First-principles data

Crystal; Space group; Method; Result
monoclinic Mg3BaSi2; No. 12; r2SCAN; "number of 5p electrons per barium atom in filled states 6.0; occupied Ba 5p band center relative to the Fermi level -13.45 eV; number of 3p electrons per silicon atom in filled states 4.3; occupied Si 3p band center relative to the Fermi level -1.84 eV"
monoclinic RuNiBi2O6; No. 14; r2SCAN+U; "number of 4d electrons per ruthenium atom in filled states 6.0; centroid of the occupied Ru 4d PDOS (E_VBM = 0) -3.38 eV; number of 2p electrons per oxygen atom in filled states 5.0; centroid of the occupied O 2p PDOS (E_VBM = 0) -4.00 eV"
pretulite (ScPO4); -; r2SCAN; "number of 3d electrons per scandium atom in filled states 1.1; centroid of the occupied Sc 3d PDOS (E_VBM = 0) -3.32 eV; number of 3p electrons per phosphorus atom in filled states 1.0; centroid of the occupied P 3p PDOS (E_VBM = 0) -5.23 eV; number of 2p electrons per oxygen atom in filled states 5.0; centroid of the occupied O 2p PDOS (E_VBM = 0) -2.85 eV"
synchysite CaCeC2O6F; -; r2SCAN+U; "number of 5d electrons per cerium atom in filled states 1.0; centroid of the occupied Ce 5d PDOS (E_VBM = 0) -6.19 eV; number of 4f electrons per cerium atom in filled states 1.2; centroid of the occupied Ce 4f PDOS (E_VBM = 0) -0.23 eV; number of 2p electrons per carbon atom in filled states 1.4; centroid of the occupied C 2p PDOS (E_VBM = 0) -8.01 eV"
trigonal Cd2K2Si2O7; No. 162; r2SCAN; "number of 2p electrons per oxygen atom in filled states 5.2; centroid of the occupied O 2p PDOS (E_VBM = 0) -2.42 eV"
tetragonal Al2Ru2LaB; No. 123; r2SCAN; "number of 3p electrons per aluminum atom in filled states 2.0; occupied Al 3p band center relative to the Fermi level -2.90 eV; number of 2p electrons per boron atom in filled states 2.3; occupied B 2p band center relative to the Fermi level -3.71 eV"
La2YZnS5; Cmc21; r2SCAN; "number of 3p electrons per sulfur atom in filled states 4.8; occupied S 3p band center relative to the Fermi level -4.65 eV"
monoclinic TcOCl4; No. 14; r2SCAN+rVV10; "number of 4d electrons per technetium atom in filled states 4.8; centroid of the occupied Tc 4d PDOS (E_VBM = 0) -4.65 eV; number of 2p electrons per oxygen atom in filled states 4.3; centroid of the occupied O 2p PDOS (E_VBM = 0) -4.76 eV; number of 3p electrons per chlorine atom in filled states 5.3; centroid of the occupied Cl 3p PDOS (E_VBM = 0) -2.05 eV"